formula & system & functional & remark & initial-state Zn 1s binding energy relative to the average for zinc in the defect-free film [eV] & change in the atom's initial-state Zn 1s binding energy on introducing the defect [eV] \\
\hline
low-density non-crystalline InGaZnO₄ (mass density 4.75 g/cm³) & Zn atom (bonded to 4 O; 3.40 Å from the defect) at interstitial H (charge +1; as a hydroxyl; nearest metals Ga at 2.4 Å, In at 2.6 Å, Zn at 2.8 Å, Ga at 3.2 Å and Zn at 3.3 Å) & DFT-r2SCAN & not checked against measurements; a learned potential made the glass; without the cell's charged background, about 0.2 eV higher per unit of positive charge; with the core hole its sign may differ & -0.31 & 0.07 \\